First-principles data

InVCl2F (P4/mmm) / HSE06 / calculated bandgap: 2.2 eV